DFT results

Crystal	Case	Theory	Remark	Areal density of contacts from the film's Al to the electrode's V [per nm²]	Shortest length of contacts from the film's Al to the electrode's V [Å]	Mean length of contacts from the film's Al to the electrode's V [Å]
a shorted capacitor of wurtzite Al0.86B0.14N (0001) between N-ended VN(111) electrodes	8 cation planes thick, ordered alloy with zigzag chains of the rarer cation, rock-salt VN strained to fit the film, single domain, at the interface that the polarization points away from	r2SCAN+rVV10	not checked against measurements; an electrode reconstructed; an interface reacted	14.3	2.85	3.08